DFT results

Within DFT-r2SCAN, the recoil ejection of SiF3 from the surface of H-passivated Si0.5Ge0.5(100)-2×1 (one H on every dimer atom) after an uptake of 2.4 HF/nm² (recoil group: whole SiF3, direction: outward normal, surface attachment: 1 Si-Ge bond, depth of group's Si below highest atom: 1.01 Å, cell: 1.22 nm², temperature: 0 K) is found to have a d(Si–Ge) for the bond to the surface before the kick of 2.35 Å, a mean Si-F bond length within the group (before the kick) of 1.59 Å and a summed Bader atomic charges of the moiety before the momentum kick of -0.06 e.